Computed values

HfSnO4 (#119)
functional: r2SCAN
average on-site force constant of Hf: 421 N/m
average on-site force constant of Sn: 425 N/m
average on-site force constant of O: 233 N/m

LaCoIn5 (#123)
functional: r2SCAN
average on-site force constant of La: 131 N/m
average on-site force constant of Co: 89 N/m
average on-site force constant of In: 77 N/m

SrCuScSe3 (#63)
functional: r2SCAN
average on-site force constant of Sr: 59 N/m
average on-site force constant of Cu: 67 N/m
average on-site force constant of Sc: 96 N/m
average on-site force constant of Se: 104 N/m

SrCaY4S8 (#160)
functional: r2SCAN+rVV10
average on-site force constant of Sr: 110 N/m
average on-site force constant of Ca: 96 N/m
average on-site force constant of Y: 139 N/m
average on-site force constant of S: 102 N/m

m-Ni4B3
functional: r2SCAN
average on-site force constant of Ni: 192 N/m
average on-site force constant of B: 186 N/m

TiIrSi (#62)
functional: r2SCAN
average on-site force constant of Ti: 130 N/m
average on-site force constant of Ir: 244 N/m
average on-site force constant of Si: 232 N/m

Cr2TiTe4 (C2/m)
functional: r2SCAN+rVV10
average on-site force constant of Cr: 115 N/m
average on-site force constant of Ti: 100 N/m
average on-site force constant of Te: 106 N/m

AuAl5Te8 (#111)
functional: r2SCAN+rVV10
average on-site force constant of Au: 52 N/m
average on-site force constant of Al: 130 N/m
average on-site force constant of Te: 113 N/m

Rb8Ga5H15 (Fd-3)
functional: r2SCAN
average on-site force constant of Rb: 24 N/m
average on-site force constant of Ga: 201 N/m
average on-site force constant of H: 57 N/m

double perovskite La2MgZrO6
functional: r2SCAN
average on-site force constant of La: 185 N/m
average on-site force constant of Mg: 159 N/m
average on-site force constant of Zr: 384 N/m
average on-site force constant of O: 159 N/m

CaB2O4 (Pbcn)
functional: r2SCAN
average on-site force constant of Ca: 119 N/m
average on-site force constant of B: 659 N/m
average on-site force constant of O: 404 N/m

ZrS (P4/nmm)
functional: r2SCAN
average on-site force constant of Zr: 125 N/m
average on-site force constant of S: 136 N/m

Ba4Ir3TaO12 (#166)
functional: r2SCAN
average on-site force constant of Ba: 89 N/m
average on-site force constant of Ir: 623 N/m
average on-site force constant of Ta: 456 N/m
average on-site force constant of O: 201 N/m

Eu4OBr6 (#186)
functional: r2SCAN+rVV10
average on-site force constant of Eu: 82 N/m
average on-site force constant of O: 116 N/m
average on-site force constant of Br: 52 N/m

NaDyS2 (#166)
functional: r2SCAN
average on-site force constant of Na: 32 N/m
average on-site force constant of Dy: 143 N/m
average on-site force constant of S: 102 N/m

Sm3Ga5O12 garnet
functional: r2SCAN
average on-site force constant of Sm: 231 N/m
average on-site force constant of Ga: 320 N/m
average on-site force constant of O: 215 N/m

Ba2CoInO5 (#4)
functional: r2SCAN+U
average on-site force constant of Ba: 110 N/m
average on-site force constant of Co: 276 N/m
average on-site force constant of In: 224 N/m
average on-site force constant of O: 136 N/m

Nd2As4O9 (P-1)
functional: r2SCAN
average on-site force constant of Nd: 205 N/m
average on-site force constant of As: 396 N/m
average on-site force constant of O: 213 N/m

SrCu2S2 (#62)
functional: r2SCAN
average on-site force constant of Sr: 77 N/m
average on-site force constant of Cu: 55 N/m
average on-site force constant of S: 113 N/m

La7Ni3 (#186)
functional: r2SCAN
average on-site force constant of La: 49 N/m
average on-site force constant of Ni: 35 N/m

BaCo(PO4)2 (#148)
functional: r2SCAN+U
average on-site force constant of Ba: 71 N/m
average on-site force constant of Co: 517 N/m
average on-site force constant of P: 894 N/m
average on-site force constant of O: 331 N/m

CuNb2O6 (Pbcn)
functional: r2SCAN
average on-site force constant of Cu: 186 N/m
average on-site force constant of Nb: 494 N/m
average on-site force constant of O: 226 N/m

L21 LaCu2In
functional: r2SCAN
average on-site force constant of La: 130 N/m
average on-site force constant of Cu: 31 N/m
average on-site force constant of In: 69 N/m

Li3AlSiO5 (#33)
functional: r2SCAN
average on-site force constant of Li: 77 N/m
average on-site force constant of Al: 465 N/m
average on-site force constant of Si: 750 N/m
average on-site force constant of O: 303 N/m

LaIn3 (Pm-3m)
functional: r2SCAN
average on-site force constant of La: 113 N/m
average on-site force constant of In: 51 N/m

CsHoCdTe3 (Cmcm)
functional: r2SCAN+rVV10
average on-site force constant of Cs: 24 N/m
average on-site force constant of Ho: 85 N/m
average on-site force constant of Cd: 84 N/m
average on-site force constant of Te: 83 N/m

Ba2YInTe5 (Cmc21)
functional: r2SCAN+rVV10
average on-site force constant of Ba: 56 N/m
average on-site force constant of Y: 93 N/m
average on-site force constant of In: 112 N/m
average on-site force constant of Te: 76 N/m

SrCaMgSbP (#36)
functional: r2SCAN+rVV10
average on-site force constant of Sr: 67 N/m
average on-site force constant of Ca: 75 N/m
average on-site force constant of Mg: 86 N/m
average on-site force constant of Sb: 93 N/m
average on-site force constant of P: 98 N/m

Cd2ZrF8·6H2O (#15)
functional: r2SCAN+rVV10
average on-site force constant of Cd: 163 N/m
average on-site force constant of Zr: 446 N/m
average on-site force constant of O: 563 N/m
average on-site force constant of H: 255 N/m
average on-site force constant of F: 108 N/m

MnTe2S6 (C2/m)
functional: r2SCAN+rVV10
average on-site force constant of Mn: 188 N/m
average on-site force constant of Te: 137 N/m
average on-site force constant of S: 98 N/m

AuS (C2/m)
functional: r2SCAN+rVV10
average on-site force constant of Au: 182 N/m
average on-site force constant of S: 177 N/m

MgPd3O6 (#65)
functional: r2SCAN
average on-site force constant of Mg: 91 N/m
average on-site force constant of Pd: 511 N/m
average on-site force constant of O: 258 N/m